Simulation summary

B3LYP-D4/C-PCM with no outer waters predicts that [InCl$_{3}$(OH)(H$_{2}$O)$_{2}$]⁻(aq) (singlet state, distorted octahedral geometry) has an O–H bond length of the H with the most positive partial charge of 0.972 Å, an E$_{ZPE}$ of 164.8 kJ/mol and a coordination number of In of 6.